VTiSrBaO6 in Pmmm by PET-OMat-S (machine-learned potential) (remark: doubtful: the cell and its end members may not have kept one structure) → energy relative to the composition-weighted average of Sr2TiVO6 and Ba2TiVO6 in their P4/mmm forms 4.638 meV atom⁻¹